{"compound": "CH2 on acac-precovered Rh(111) (1.9 acac/nm²)", "system": "1.57 nm² cell, acac: acetylacetonate", "method": "optB88-vdW//rev-vdW-DF2", "remark": "the same calculation in rev-vdW-DF2 missed its lab check on clean surfaces", "reaction energy of formation from gaseous CH4 and gaseous H2 [eV]": 0.86}
{"compound": "CHCCHCHCO on Ir(100)", "method": "RPBE//rev-vdW-DF2", "remark": "the same calculation in rev-vdW-DF2 missed its lab check", "formation energy referenced to gas-phase CH4, H2O and H2 [eV]": 6.04}